First-principles data

| crystal | system | method | remark | ionization energy [eV] |
|---|---|---|---|---|
| aluminum nitride | nanosheet, uniaxial strain of -0.8% parallel to the shortest primitive vector | PBEsol | - | 5.4 |
| zirconium nitride bromide | nanosheet | r2SCAN | - | 6.8 |
| Bi2AlSbTe6 | sheet | PW91 | doubtful | 4.9 |
| indium monotelluride | nanosheet, in the InSe lattice | HSE06@PBE | - | 5.1 |
| Ge1 Sb2 Se1 Te3 | nanosheet | SCAN | doubtful | 6.0 |
| ordered GeTe0.5Se0.5 | nanosheet, uniaxial strain of -1% parallel to the shortest primitive vector | LDA | - | 4.6 |
| GeSe | sheet, on the lattice of GeTe | LAK | - | 5.4 |
| Ge1 Te3 W1 | nanosheet, in the GeCrTe3 lattice | PBEsol | - | 4.4 |
| Bi2 Se2 Te1 | nanosheet | PBE | - | 6.0 |
| hafnium disulfide | nanosheet | r2SCAN | - | 6.7 |
| Ti2S2SeTe | sheet, on the lattice of Zr2S2SeTe | HSE06 | - | 5.3 |
| Mo1 S1 Se1 | nanosheet | HSEsol | doubtful | 5.8 |
| MoTe2 | sheet, +1.2% uniaxial strain along a shortest lattice vector | PBE | - | 4.8 |
| gallium telluride | nanosheet, biaxial in-plane strain ε = +3% | PBE | - | 5.2 |
| GST124 | nanosheet, uniaxial strain of +2% parallel to the shortest primitive vector | LDA | doubtful | 4.8 |
| gold(I) bromide | nanosheet | PBEsol | - | 5.2 |
| ordered Sn3Mg0.5Zn0.5O4 | nanosheet, biaxial in-plane strain ε = +4% | HSE06 | doubtful | 5.3 |
| indium monosulfide | nanosheet, biaxial in-plane strain ε = -1.5% | PBE0@PBE | - | 7.4 |
| As4 I3 P3 | nanosheet, biaxial in-plane strain ε = +4% | PBE | doubtful | 5.5 |
| Mo1 Se1 Te1 | nanosheet | HSEsol | doubtful | 5.2 |
| ordered GaSe0.5S0.5 | nanosheet | r2SCAN | - | 6.2 |
| thallium bromide | nanosheet, biaxial in-plane strain ε = +1.6% | r2SCAN | - | 5.8 |
| RuNiCl6 | sheet, +1% biaxial strain in its plane | PBEsol | - | 6.3 |
| ordered MoS0.5Se1.5 | nanosheet, uniaxial strain of +1.5% parallel to the shortest primitive vector | PBEsol | doubtful | 5.4 |